cubic TiAuCuIn (110) surface (space group F-43m), 9.0 Å slab / r²SCAN / mean distance to the nearest neighbour: 2.684 Å / distance between the film's outermost nuclei: 7.630 Å / shortest distance between two atoms: 2.588 Å
trigonal ordered TaWS0.5Se3.5 (space group P3m1), neutral missing Ta atom (VTa) (site 2 of 2), 48-atom cell, chemical potentials of the pure elements / DFT-LDA (remark: doubtful: it includes the strain energy of another functional's geometry) / formation energy: 3.91 eV
orthorhombic Ta5Si3 (pentatantalum trisilicide) (space group Fmmm) / DFT-LDA / density of states within about 0.4 eV of the Fermi level: 0.377 states/eV per atom
GaGe2Sb (space group I-42d), (110) surface, 4.2 Å film / HSE / ionization potential: 4.92 eV
monoclinic Tl5BiTe4 (110) surface (space group C2/m), 8.8 Å slab / mTASK / electron affinity: 2.51 eV
tetragonal Ru2IrSi3 (space group P4/mmm) / r²SCAN / volume: 12.7 Å³/atom
orthorhombic NiPS (110) surface (space group Pca21), 7.7 Å slab / MACE-MPA-0 (machine-learned potential) / surface energy: 0.78 J/m2
monoclinic YMoN3 (001) surface (space group C2/c), 11.5 Å slab / r²SCAN / ionization potential: 5.84 eV
L21 NbCo2Al, neutral Co antisite on the Nb site (CoNb), supercell of 32 atoms / r²SCAN / density of states within about 0.4 eV of the Fermi level: 0.322 states/eV per atom / net spin moment of the cell: 19.96 μB / largest spin moment on one atom: 2.281 μB
orthorhombic Pt2Cu (100) surface (space group Cmcm), 7.5 Å slab / HSE / work function: 5.22 eV
monoclinic MoIr5 (space group C2/m) / r²SCAN+SOC (remark: doubtful: it includes the strain energy of another functional's geometry) / formation energy: -0.19 eV/atom
tetragonal Sr2CaMg3 (110) surface (space group P4/mmm), 8.6 Å slab / GGA-PBEsol / density of states within about 0.2 eV of the Fermi level: 1.026 states/eV per atom